DFT results

When the reaction Si-O + HBr → Si-Br + H-O of one molecule with one Si-O bond in silicon oxycarbide (amorphous, 9 at% C, 0 at% H, model formula Si<sub>42</sub>C<sub>10</sub>O<sub>64</sub>) (for one 1.65 Å Si–O bond selected for low transition-state energy, attacked Si coordinated by 3 O and 1 C, leaving O by 2 Si, Si–O–Si angle 92°) is calculated with rev-vdW-DF2 on r2SCAN+rVV10 geometries (remark: barely checked against measurements; the glass is a bond-switching model; probably about 0.2 eV too low, to judge by coupled cluster on molecules; the highest of 2 saddles), the energy of the activated complex relative to the free gas and the bare glass is -0.01 eV and the activation energy relative to the molecule's lowest-energy state next to the bond is 0.49 eV.
We ran rev-vdW-DF2 on r2SCAN+rVV10 geometries on the reaction W-O + H2 → W-H + H-O of one molecule with one W-O bond in amorphous WO3 (at one 1.69 Å bond picked as typical, with the attacked W bonded to 5 O, and the leaving O to 1 W) (remark: barely checked against measurements; a learned potential made the glass; its cells are open ones, with large voids; probably about 0.2 eV too low, to judge by coupled cluster on molecules; the search is unsure in glasses with a metal; reducing the cations instead may be far more favourable; the attacked bond doesn't fully break) and found that its energy of the activated complex relative to the free gas and the bare glass is 1.75 eV and its activation energy relative to the molecule's lowest-energy state next to the bond is 1.80 eV.
We ran r2SCAN+rVV10 on the reaction Si-C + H2S → Si-SH + H-C of one molecule with one Si-C bond in amorphous SiOCN with 11% H (modelled as Si40O40N18C10H14) (at one 1.98 Å bond picked for a low transition state and for a low product, with the attacked Si bonded to 2 O, 1 N and 1 C, and the leaving C to 2 H and 2 Si at angles of 97°, 109° and 140° to the bond) (remark: barely checked against measurements; the glass is a bond-switching model; probably about 0.2 eV too low, to judge by coupled cluster on molecules; includes a lasting rearrangement of the glass) and found that its energy of the activated complex relative to the free gas and the bare glass is 1.19 eV.
We ran r2SCAN+rVV10 on the reaction Si-O + HCl → Si-Cl + H-O of one molecule with one Si-O bond in amorphous SiO2 of low density (mean over 3 typical bonds) (remark: barely checked against measurements; the glass is a bond-switching model; probably about 0.2 eV too low, to judge by coupled cluster on molecules) and found that its energy of the activated complex relative to the free gas and the bare glass is 1.68 eV and its activation energy relative to the molecule's lowest-energy state next to the bond is 2.03 eV.
When the etch step *Sn + *OH + HCl(g) + H2O(g) → *Sn-Cl + H2O(g) + H2O(g) (HCl turning OH into H2O, with H2O as the proton's relay) on hydroxylated rutile SnO2(110), with 4.7 terminal OH and 4.7 bridging OH per nm² (1.29 nm² cell) is calculated with r2SCAN+rVV10 (remark: not checked against measurements; a barrierless path may exist; sensitive to the slab's thickness), the energy of the transition state with respect to the infinitely separated reactants is -0.55 eV, the reverse activation barrier with respect to the adsorbed final state is 0.89 eV and the effective barrier (largest energy rise from an earlier to a later state along the pathway, including desorption) is 1.07 eV.
When the reaction Si-O + H2 → Si-H + H-O of one molecule with one Si-O bond in amorphous Zn2SiO4 (at one 1.6 Å bond picked for a low transition state, with the attacked Si bonded to 4 O, and the leaving O to 1 Si and 1 Zn at an angle of 109° to the bond) is calculated with r2SCAN+rVV10 (remark: barely checked against measurements; a learned potential made the glass; probably about 0.2 eV too low, to judge by coupled cluster on molecules; the search is unsure in glasses with a metal; reducing the cations instead may be far more favourable; the highest of 2 saddles; a higher saddle may lie on the way), the energy of the activated complex relative to the free gas and the bare glass is 1.16 eV.
When the reaction Cr(CO)6 → Cr(CO)5* + CO (neutral ligand's displacement) on monoclinic HfO<sub>2</sub>(-111) with hydroxyl coverages of 2.3 OH/nm² (terminal) and 2.3 OH/nm² (bridging) (slab model with a 1.31 nm² lateral cell) is calculated with RPBE//r2SCAN+rVV10 (remark: not checked against measurements; the barrier may be largely the molecule's release from another site), the E<sub>TS</sub> − E(separated reactants) is 2.06 eV and the E<sub>b</sub>,rev referenced to the adsorbed products is 0.72 eV.
We ran rev-vdW-DF2 on r2SCAN+rVV10 geometries on the reaction Si-CH3 + H2S → Si-SH + CH4 of one molecule with one Si-CH3 bond in organosilicate glass (SiCOH) with CH3/Si = 1 (Si<sub>22</sub>C<sub>22</sub>O<sub>33</sub>H<sub>66</sub> model) (at one typical 1.84 Å bond, attacked Si bonded to O at 1.63, 1.63, 1.63 Å and C at 1.84 Å, leaving C bonded to 3 H and 1 Si at 111°, 111° and 111° to the bond) (remark: barely checked against measurements; the glass is a bond-switching model; probably about 0.2 eV too low, to judge by coupled cluster on molecules) and found that its energy of the activated complex relative to the free gas and the bare glass is 2.39 eV and its activation energy relative to the molecule's lowest-energy state next to the bond is 2.37 eV.